PBE gives the (1 0 0) face of monoclinic InGaO$_{3}$ (C2/m, No. 12) (12.9 Å thick layer) a ⟨d$_{NN}$⟩ of 1.928 angstrom, a z$_{max}$ − z$_{min}$ of the slab's atomic positions of 10.80 angstrom and a minimum interatomic distance of 1.844 angstrom.

PBEsol predicts that the (0 1 0) face of NbWGe$_{2}$Si$_{2}$ (Cm, No. 8) (4.9 Å thick layer) has a ⟨d$_{NN}$⟩ of 2.551 angstrom, a z$_{max}$ − z$_{min}$ of the slab's atomic positions of 3.446 angstrom and a minimum interatomic distance of 2.389 angstrom.

PBEsol gives the (0 0 1) face of B1 MgO (8.4 Å thick layer) a ⟨d$_{NN}$⟩ of 2.099 angstrom, a z$_{max}$ − z$_{min}$ of the slab's atomic positions of 6.375 angstrom and a minimum interatomic distance of 2.090 angstrom.

PBE+D3(BJ) predicts that a 2D sheet of InGaSe$_{2}$ (P3m1, No. 156) (layer count 1) has a ⟨d$_{NN}$⟩ of 2.571 angstrom, a geometric thickness (center to center of the outermost atoms) of 5.133 angstrom and a length of lattice vector a of 3.886 angstrom.

PBE predicts that the (0 0 1) face of beta-WB (Cmcm, No. 63) (9.3 Å thick layer) has a ⟨d$_{NN}$⟩ of 2.066 angstrom, a z$_{max}$ − z$_{min}$ of the slab's atomic positions of 7.732 angstrom and a minimum interatomic distance of 1.818 angstrom.

PBE predicts that the (1 1 0) face of zinc-blende BP (F-43m, No. 216) (9.6 Å thick layer) has a ⟨d$_{NN}$⟩ of 1.933 angstrom, a z$_{max}$ − z$_{min}$ of the slab's atomic positions of 8.304 angstrom and a minimum interatomic distance of 1.894 angstrom.

PBEsol predicts that the (10-10) surface of Ge (P63/mmc) (10.3 Å film) has a ⟨d$_{NN}$⟩ of 2.798 angstrom, a z$_{max}$ − z$_{min}$ of the slab's atomic positions of 7.644 angstrom and a minimum interatomic distance of 2.790 angstrom.

PBEsol gives the (10-10) face of MgSiN$_{2}$ (R-3m, No. 166) (6.5 Å thick layer) a ⟨d$_{NN}$⟩ of 1.893 angstrom, a z$_{max}$ − z$_{min}$ of the slab's atomic positions of 6.687 angstrom and a minimum interatomic distance of 1.723 angstrom.

PBE predicts that the (11-20) face of Ga$_{2}$Al$_{3}$P$_{3}$As$_{2}$ (R3m, No. 160) (4.0 Å thick layer) has a ⟨d$_{NN}$⟩ of 2.342 angstrom, a z$_{max}$ − z$_{min}$ of the slab's atomic positions of 2.636 angstrom and a minimum interatomic distance of 2.298 angstrom.

PBE gives the (0 1 0) face of TaW (Cmmm, No. 65) (9.2 Å thick layer) a ⟨d$_{NN}$⟩ of 2.746 angstrom, a z$_{max}$ − z$_{min}$ of the slab's atomic positions of 6.962 angstrom and a minimum interatomic distance of 2.693 angstrom.

PBEsol gives the (10-11) surface of RuIr (P-3m1) (9.1 Å film) a ⟨d$_{NN}$⟩ of 2.574 angstrom, a z$_{max}$ − z$_{min}$ of the slab's atomic positions of 8.613 angstrom and a minimum interatomic distance of 2.481 angstrom.

PBEsol gives the (1 1 1) face of Te (Pm-3m, No. 221) (14.5 Å thick layer) a ⟨d$_{NN}$⟩ of 3.057 angstrom, a z$_{max}$ − z$_{min}$ of the slab's atomic positions of 12.26 angstrom and a minimum interatomic distance of 3.018 angstrom.